First-principles data

the gas-phase ligand exchange MoCl4 + Al(C2H5)3 → Mo(C2H5)Cl3 + Al(C2H5)2Cl was studied in transition-state theory with Eckart tunneling on ωB97M-V//ωB97X-D3(BJ) (ωB97X-V for some structures) (remark: not checked against measurements; in ωB97M-V at 300 °C it's limited by collisions, so only an upper bound; a far lower saddle may exist; overstated, as the saddle lies below the reactants), where its log₁₀[k_∞(100 °C)/(cm³ molec⁻¹ s⁻¹)] equals -9.6, its log₁₀[k_∞(200 °C)/(cm³ molec⁻¹ s⁻¹)] equals -9.5, its log₁₀[k_∞(300 °C)/(cm³ molec⁻¹ s⁻¹)] equals -9.5 and its log₁₀[k_∞(400 °C)/(cm³ molec⁻¹ s⁻¹)] equals -9.5. CH3N(CH3)CHCH2* on Al-terminated Ni2Al3(10-11) was studied in detailed balance with unit sticking on r2SCAN+rVV10//rev-vdW-DF2 (remark: the same calculation in rev-vdW-DF2 missed its lab check on binding energies), where its log10 of the desorption rate constant in s⁻¹ at 200 °C equals -5.8, its log10 of the desorption rate constant in s⁻¹ at 300 °C equals -1.5 and its log10 of the desorption rate constant in s⁻¹ at 400 °C equals 1.6. Within PBE0-D3(BJ)/SMD//B3LYP-D4 with no outer waters, the aqueous conversion of [Cr(C2H8N2)2(H2O)2]³⁺ (octahedral, quartet, ligand bound by 4 amine N) to [Cr(C2H8N2)(C2H9N2)(OH)(H2O)2]³⁺ (octahedral, quartet, ligand bound by 3 amine N, protonated at amine N) (balanced by liquid water; ligand, in any protonation state: ethylenediamine) (remark: not checked against measurements) is found to have a standard-state Gibbs free energy change (25 °C) of 13.4 kJ mol⁻¹. A C atom (in C4H10AlO; bonded to H, O and 2 C) of reacted AlMe2(OiPr) (split into C4H10AlO (on Ga and N) and CH3 (on Ga)) on bare GaN(10-10) (coverage 1.01 per nm²) was studied in r2SCAN ΔSCF on r2SCAN+rVV10 geometries (remark: not checked against measurements; other products may be lower), where its ΔBE(C 1s) vs. C bonded to H, O and 2 C in AlMe2(OiPr)(g) equals -0.26 eV, its initial-state part of the C 1s shift (relative to C bonded to H, O and 2 C in gaseous AlMe2(OiPr)) equals 1.03 eV and its C 1s CLS, final-state (screening) term, relative to C bonded to H, O and 2 C in gaseous AlMe2(OiPr) equals -1.29 eV. Ir interstitial in a-WO3 (charge +1, Fermi level at mid-gap, mean over cells' lowest sites) was studied in PBEsol on r2SCAN geometries (remark: not checked against measurements; a learned potential made the glass; charge or spin leaves the guest in some cells), where its formation energy in the Ir-rich limit (bulk Ir reference) equals 0.73 eV and its solution energy (atomic Ir reference) equals -7.65 eV. An added Sn atom (bonded to 5 O at 1.95 to 2.18 Å; 0.1 Å into the amorphous Al2O3 from the interface) at Sn on Ga's site with added H (charge +2; 0.6 Å into the amorphous InGa3Zn2O8 from the interface) in a stack of a-Al2O3-coated a-InGa3Zn2O8 was studied in HSE (remark: one small model of the interface; includes a wider rearrangement of the stack; an unsure alignment), where its IAO-derived net atomic charge q(Sn) in the ground state equals 1.77 e. Within HSE06-D3(BJ)//r2SCAN+rVV10, the ligand transfer F* + SiCl2(CH3)2 → Cl* + SiFCl(CH3)2, which hands Cl to a top Pb atom (originally bonded to 7 F) on (111) face of β-PbF2 (1.35 nm² cell) (remark: not checked against measurements; may include a rearrangement of the surface) is found to have a ΔE (most strongly bound state found → separated products) of 0.77 eV. the transition state of the gas-phase protolysis Si(CH3)3(N(CH3)2) + HBr → SiBr(CH3)2(N(CH3)2) + CH4 (singlet path) was studied in ωB97X-D3(BJ), where its Si···C separation in the bond undergoing cleavage equals 2.15 Å, its Si-C Mayer bond order (breaking bond) equals 0.60, its H···Br separation in the bond undergoing cleavage equals 1.92 Å, its H-Br Mayer bond order (breaking bond) equals 0.41, its length of the forming Si–Br bond equals 3.23 Å and its BO_Mayer(Si–Br) of the forming bond equals 0.15. Within r2SCAN+rVV10, layered hexagonal (held flat) AlN with Mg on 25% of the cation sites and Hf on 25% of the cation sites, with the dopants filling whole columns along c (stress-free, Al24Mg12Hf12N48 cell) is found to have an average Bader charge of Al of 2.51 e, an average Bader charge of Mg of 1.71 e, an average Bader charge of Hf of 2.35 e and an average Bader charge of N of -2.27 e. Within HSE06 at r2SCAN's lattice, the Si–N complex (Si_Y–N_O) in C-type yttrium(III) oxide (charge +1, C1 symmetry) is found to have a ⟨d(Si–O)⟩ over 3 O neighbors of the defect Si of 1.685 Å and a length of the defect's N-Si bond of 1.782 Å. the aqueous cleavage of the Al-N bond of Al(NH2)2(NH3)-NHAl(NH2)2(NH3) (a cluster model of AlN) by acid hydrolysis with H3O⁺ (3 further explicit waters, etchant at 1 mol/L, hydrolysis) was studied in LC-ωPBE-D3(BJ)/SMD//B3LYP-D4 (remark: this method missed its lab check; the metal has fewer neighbors than in many solids, so may react far more easily than its film; the metal may hold too few waters; ωB97M-V's barriers on metals are below measured ones; forms with a further bridge, which can be much lower, were left out), where its ΔG‡(25 °C, largest rise from reactants or any earlier minimum) equals 57.4 kJ mol⁻¹ and its log₁₀(k_TST/s⁻¹) per bond (25 °C, [etchant] = 1 M) equals 2.7. Within PBEsol + non-self-consistent spin-orbit coupling on rescaled r2SCAN geometries, a free-standing (100) nanofilm (thickness 1.76 nm) of cubic triniobium aluminide [Pm-3n] (13 atomic layers, both faces Al/Nb-terminated) (remark: functionals differ widely on its moments) is found to have an electronic density of states at the Fermi energy, N(E_F) of 1.23 states/(eV atom). CH3NCH2 adsorbed on Al-terminated Al3Ta(110) precovered with 17.2 Al per nm² (1.4 nm² cell) was studied in rev-vdW-DF2 (remark: this method missed its lab check on clean surfaces; the surface itself rearranges), where its surface binding energy of the adsorbate, E_b (negative if bound) equals -1.65 eV and its adsorption energy difference from the bare surface (positive if weaker) equals -0.07 eV. wurtzite-phase Zn0.67Mg0.33O in which sulfur occupies 2.08% of the anion positions (stress-free, one quasi-random Zn32Mg16O47S cell, uniform polarization reversal through the layered hexagonal structure) was studied in LDA (remark: the same calculation in r2SCAN+rVV10 missed its lab check; real films switch at far lower fields), where its intrinsic coercive field for forward switching, from the steepest slope of the energy path equals 13.2 MV/cm and its homogeneous-switching coercive field from the path's steepest slope, backward equals 12.0 MV/cm. A C atom (bonded to 2 C and F; one of 2 alike) of intact adsorbed hexafluorobutadiene on clean anatase-TiO2(101) slab (coverage 0.86 per nm²) was studied in PBEsol ΔSCF on r2SCAN+rVV10 geometries (remark: not checked against measurements; at best metastable, as a reacted form is lower), where its C 1s core-level shift (CLS) vs. C bonded to 2 C and F in gas-phase C4F6 equals -0.71 eV. A Ga atom (bonded to 4 O; 3.78 Å from the defect) at an O vacancy (charge 0; the missing O was bonded to 1 Ga and 3 Zn; nearest metals Zn at 1.5 Å, Zn at 1.6 Å, Zn at 1.9 Å, Ga at 1.9 Å and Zn at 3.7 Å) in amorphous Ga-Zn oxide (Ga:Zn = 1:1) was studied in HSE06 on r2SCAN geometries (remark: such values missed their lab check; a learned potential made the glass), where its ⁷¹Ga C_Q equals -13.0 MHz. Within r2SCAN+rVV10//rev-vdW-DF2, SiHCl2 adsorbed on Si-terminated tetragonal MoSi2(112) precovered with 8.1 Cl per nm² (1.24 nm² cell) (remark: the same calculation in rev-vdW-DF2 missed its lab check on clean surfaces; the surface itself rearranges; the layer rearranges into a lower form than its reference; an adsorbed state may be short-lived; the layer has a lower arrangement that the search missed; may include a further rebuilding of the surface) is found to have an adsorption energy difference from the bare surface (positive if weaker) of 1.82 eV. the gas-phase dissociative ionization of the NbF5–tetrahydrofuran complex to NbF5⁺, free neutral THF and 2 electrons (thf: tetrahydrofuran) was studied in PBE0-D3(BJ)//ωB97X-D3(BJ) (remark: not checked against measurements), where its 0 K thermochemical threshold energy equals 14.21 eV. The reaction O-SnBr3* + NH3 → O-SnBr2(NH2)* + HBr (co-reactant's ligand exchange; following O-H* + SnBr4 → O-SnBr3* + HBr; the grafted Sn is bonded to one O of the surface) on low-cristobalite SiO2(101) carrying 4.9 single (Q³) SiOH groups per 100 Å² (1.63 nm² cell) was studied in rev-vdW-DF2//r2SCAN+rVV10 (remark: not checked against measurements), where its initial-state adsorption energy ΔE_ads (negative if energetically favourable) equals -1.14 eV, its ΔE_rxn (separated reactants → separated products) equals 0.69 eV, its reaction energy at the best site found, after byproduct desorption and relative to the separated reactants equals 0.64 eV, its pre-desorption reaction energy E_rxn (vs. separated reactants) equals 0.23 eV and its ΔE_des (gaseous product) equals 0.46 eV. An O atom (neighbours Ga at 1.86 Å (which has 4 O), Zn at 2.00 Å (3 O), Zn at 2.06 Å (4 O), In at 2.32 Å (6 O)) in amorphous InGaZnO4 of low density (4.75 g/cm³) (defect-free, quenched sample 8, 1 eV broadening, energy scale calibrated to ZnO's measured peak) was studied in r2SCAN with a full core hole (remark: such values missed their lab check; a learned potential made the glass), where its E_onset (O K-edge, σ = 0.25 Mb) equals 532.05 eV, its normalized first moment of the O K-edge XAS spectrum over 528–548 eV equals 538.48 eV, its oxygen K-edge absorption peak energy (1st of 2 peaks) equals 533.8 eV and its E_peak (O K-edge XAS, 2nd of 2 peaks) equals 537.8 eV. the reaction Si3H8* → SiH3SiHSiH3* + H* on Si-terminated IrSi(011) (axes b < a < c) precovered with 5.1 F per nm² (1.57 nm² cell) was studied in optB88-vdW//rev-vdW-DF2 (remark: not checked against measurements; an adsorbed state may be short-lived; it may split as it lands; a bond is so stretched that an adsorbate may be little more than its pieces), where its reaction energy relative to isolated adsorbed species, without coadsorbate interactions equals -1.43 eV. Within r2SCAN+rVV10, a C atom (bonded to 3 H and Al; one of 2 alike) of intact adsorbed AlMe2Cl on β-Si3N4(0001) surface with 6.0 F and 6.0 NH per nm² (coverage 0.67 per nm²) is found to have a C–H bond length of 1.09 Å, a C–Al bond length of 1.94 Å and a height along the surface normal, measured from the adsorbate-free slab's topmost heavy atom of 2.5 Å. Within optB88-vdW on rev-vdW-DF2 geometries, an ordered monolayer of the carboxylic acid C12H24O3 (R-COOH → RCOO* + ½ H2, R = 11-hydroxyundecyl) on clean Co(0001) single-crystal surface (3.81 molecules per nm², 1 per cell) (remark: this kind of calculation missed its lab check; such changes were mostly too negative; noisy by about 0.05 eV) is found to have a ΔΦ of -2.38 eV. An In atom (bonded to 6 O; 3.72 Å from the defect) at an O vacancy with one H 3.7 Å away (charge -1; as H on metal; the missing O was bonded to 1 In and 2 Zn; the metals nearest to the vacant site are Zn at 1.7 Å, In at 1.8 Å, Zn at 1.8 Å, Zn at 3.0 Å and In at 3.4 Å) in amorphous indium zinc oxide with an atomic In:Zn ratio of 2:1 was studied in r²SCAN (remark: not checked against measurements; a learned potential made the glass; it may ionize in a larger cell; metals trap two of the electrons, and in HSE06 such forms are almost never as stable as charge +1; without the cell's charged background, about 0.2 eV higher per unit of positive charge; with the core hole its sign may differ), where its In 1s BE shift (initial state only) vs. mean In BE of the defect-free film equals -0.40 eV and its initial-state In 1s core-level shift (CLS) from the same atom's binding energy in the pristine structure equals 0.00 eV. the vapor-phase conversion of PtCl2(CO)2 to Pt(CH3N(CH3)NH)Cl(CO)2 by protonolysis with (CH3)2NNH2 (byproduct HCl) was studied in ωB97X-D3(BJ), where its entropy of activation at 298 K with respect to the free reactants (singlet channel, 1 bar standard state) equals -186.2 J/(mol K) and its ZPE contribution to ΔH‡ relative to the separated reactants on the singlet surface equals -7.2 kJ mol⁻¹. a P vacancy near the interface of pseudomorphic In0.5Ga0.5P on GaAs(001) (0.7 Å into the In0.5Ga0.5P from interface 1, at a site bonded to 3 Ga + 1 In) was studied in HSE (remark: one site in one model; not converged with the cell's size; this method missed its lab check), where its 0/-1 CTL relative to the GaAs VBM equals 0.70 eV, its thermodynamic transition level (0/-1), energy below the conduction band edge of GaAs equals 0.55 eV, its 0/-1 CTL relative to the In0.5Ga0.5P VBM equals 1.06 eV and its thermodynamic transition level (0/-1), energy below the conduction band edge of In0.5Ga0.5P equals 0.70 eV. An O atom (bonded to 1 Ga and 3 Zn at 1.92 to 2.16 Å) in amorphous gallium zinc oxide with an atomic Ga:Zn ratio of 2:1 (defect-free, quenched sample 4) was studied in r2SCAN with semicore states (remark: such values missed their lab check; a learned potential made the glass; the sign means little, as η is near 1), where its ¹⁷O quadrupole coupling constant (C_Q) equals -1.49 MHz. The (001) surface of BaTiO3 [P4mm] (tetragonal perovskite structure, 16.5 Å slab, relaxed in the 1×1 cell, cut between atomic planes 1.97 Å apart, with O outermost on one side and Ba on the other) was studied in r²SCAN (remark: in r2SCAN the structure is unstable, or nearly so, even before it's strained; may depend on the slab's thickness; on a k-mesh that may miss the band edges), where its calculated energy gap of the slab with surface states taken into account equals 0.00 eV. Within PBEsol ΔSCF on r2SCAN+rVV10 geometries, a surface Ir atom (bonded to H and 9 Ir; 0.1 Å above the adsorbate-free surface's top heavy atom) beside the adsorbed product of the step Et* → CH2=CH2* + H* (earlier: Et is adsorbed alone) on uncovered (111) face of iridium (coverage 0.98 per nm²) (remark: the product may have lower forms) is found to have an Ir 4f7/2 BE (vs. E_F, one-point calibration to experiment) of 60.53 eV and an Ir 4f7/2 CLS relative to the substrate component of -0.27 eV. Zn_1 on Rh(110) was studied in transition-state theory on RPBE with PBEsol's prefactor (remark: the same calculation in r2SCAN+rVV10 missed its lab check on barriers), where its surface-diffusion hop rate per path, lowest-barrier direction, 25 °C equals 3.1e+07 s⁻¹, its surface-diffusion hop rate per path, lowest-barrier direction, 100 °C equals 2.9e+08 s⁻¹, its surface-diffusion hop rate per path, lowest-barrier direction, 250 °C equals 3.8e+09 s⁻¹ and its surface-diffusion hop rate per path, lowest-barrier direction, 400 °C equals 1.6e+10 s⁻¹. Within PBEsol with a finer k-mesh on r2SCAN+rVV10 geometries, a zero-bias junction of w-AlN(0001) with Ti-terminated TiN(111) on both sides (8 cation planes thick, rock-salt TiN strained to fit the film, abrupt single-domain model, with 1/3 N added for each outermost cation at its top interface, polarized away from the top interface) (remark: not checked against measurements; includes any change in the interface's reconstruction) is found to have an energy relative to the stoichiometric interface (N2 reference at 0 K, uncorrected) of 0.74 eV per N added. Within GGA-PBEsol, Cu replacing Al at the coincidence-site interface joining the (110) face of NiAl to the (110) face of body-centred cubic Ta (one solute atom per 0.70 nm², matched at 2:3 surface cells, rotated by 0°, Ta strained by 0.1% and 0.1%) (remark: not checked against measurements; an idealized interface, with no sites tried inside the Ta) is found to have a ΔE_seg for the lowest-energy segregation site, bulk NiAl substitutional reference (negative = attractive) of -0.11 eV.